Simulation summary

crystal, space group, case, method, remark, result, measured
orthorhombic ordered CoS₀.₅Se₀.₅, C222, constrained to the Fe₂SSe lattice, r2SCAN, -, largest on-site spin moment 2.193 Bohr magnetons, -
rhombohedral CaNi₂As₂O₈, R3̄, -, PBE+U, -, largest on-site spin moment 1.790 Bohr magnetons, -
orthorhombic chromium orthoniobate, Cmcm, -, PBEsol, -, largest on-site spin moment 2.768 Bohr magnetons, -
rhombohedral CdMnO₂, R3̄m, at a pressure of 15 GPa, r2SCAN, -, largest on-site spin moment 4.479 Bohr magnetons, -
monoclinic SrV₂F₁₀, C2, -, r2SCAN, -, largest on-site spin moment 0.960 Bohr magnetons, -
rhombohedral LiLa₂FeO₆, R3̄, under biaxial strain of +1.2% in the (0001) plane, HSE06, -, largest on-site spin moment 2.619 Bohr magnetons, -
orthorhombic Fe₂OSe, Cmmm, under biaxial strain of +2% in the (001) plane, HSE06, -, largest on-site spin moment 3.183 Bohr magnetons, -
cubic Cs₂RbCrF₆, Fm3̄m, -, PBE+U, -, largest on-site spin moment 2.910 Bohr magnetons, -
tetragonal TaVO₄, P4̄2₁m, constrained to the TaNbO₄ lattice, PBE+U, -, largest on-site spin moment 1.822 Bohr magnetons, -
CoCrS2Br2, -, "sheet, +1% biaxial strain in its plane", PBE, -, largest on-site spin moment 2.672 Bohr magnetons; strain energy 1.609 meV per atom; avg. in-plane σ2D (tension > 0) 1.062 N/m, -
orthorhombic lutetium chromite, -, -, PBEsol, not the ground state, largest on-site spin moment 2.312 Bohr magnetons, "ordered moment 2.51 μB (for Cr, 4.2 K)"
orthorhombic Ca₂Ag₃VO₆, Fddd, -, PBE+U, -, largest on-site spin moment 0.000 Bohr magnetons, -
orthorhombic BiCoO₂S, Pmm2, -, optB88-vdW, -, largest on-site spin moment 1.858 Bohr magnetons, -
MnSbSe2I, C2/m, spins alternating (001) planes, PBEsol, -, largest on-site spin moment 4.220 Bohr magnetons, -
double perovskite Ba₂LiOsO₆, -, under biaxial strain of +1.5% in the (111) plane, HSE06, -, largest on-site spin moment 0.674 Bohr magnetons, -
half-Heusler LuNiBi, -, constrained to the MgNiBi lattice, PBE, -, largest on-site spin moment 0.000 Bohr magnetons, -
monoclinic HfTi₂VO₈, P2, "+2% strain along the [010] axis, no transverse cell relaxation", PBE, -, largest on-site spin moment 0.895 Bohr magnetons, -
rhombohedral chromium sesquioxide, R3̄c, -, TPSS, -, largest on-site spin moment 2.321 Bohr magnetons, "ordered moment 2.76 μB (for Cr, extrapolated to 0 K)"
tetragonal Na₅CoSO₂, P4/mmm, -, PBE, -, largest on-site spin moment 1.756 Bohr magnetons, -
monoclinic TiV₃O₈, C2/m, -, HSE03, -, largest on-site spin moment 0.821 Bohr magnetons, -
LiFePO4, Fdd2, -, PBEsol, -, largest on-site spin moment 3.566 Bohr magnetons; energy relative to the Pnma phase 48.93 meV per atom, "LiFePO4 (olivine, Pnma): ordered moment 3.8 μB (for Fe, neutron diffraction)"
tetragonal La₂NiSiO₆, P4/mmm, -, LDA, doubtful, largest on-site spin moment 0.452 Bohr magnetons, -
CuCl2, -, "sheet, -3% uniaxial strain in its plane, at right angles to a shortest lattice vector", WC, -, largest on-site spin moment 0.057 Bohr magnetons, -
orthorhombic FeSnF₄, Cmmm, -, HSEsol, -, largest on-site spin moment 3.743 Bohr magnetons, -
orthorhombic copper iron tin sulphide, Fmm2, applied [010]–[100] shear of +3.38%, PBEsol, -, largest on-site spin moment 2.824 Bohr magnetons; strain energy 1.014 meV per atom; stress in shear 0.505 GPa, -
vanadium oxymonochloride, -, 2D sheet, r2SCAN, -, largest on-site spin moment 1.877 Bohr magnetons, -
HfTiV2O8, Pm, +2.4% biaxial strain in the (010) plane, HSE03, -, largest on-site spin moment 0.984 Bohr magnetons, -
monoclinic sodium ferrite, C2/m, under biaxial strain of +1% in the (100) plane, SCAN, -, largest on-site spin moment 4.090 Bohr magnetons, "unstrained NaFeO2 (β, Pna21): ordered moment 4.2 μB (for Fe, 290 K)"
orthorhombic Ag₂CoMnF₇, Imma, -, PBE+U, -, largest on-site spin moment 3.900 Bohr magnetons, -
K2Fe3TiF12, C2/m, -, PBE+U, -, largest on-site spin moment 3.780 Bohr magnetons, -
trigonal Cs₂AgCrCl₆, P3̄m1, -, HSE06, -, largest on-site spin moment 3.013 Bohr magnetons, -
cubic lanthanum iron oxide, -, -, PBE+U, -, largest on-site spin moment 4.251 Bohr magnetons, "LaFeO3 (orthorhombic perovskite, Pnma): ordered moment 4.4 μB (for Fe, neutron diffraction)"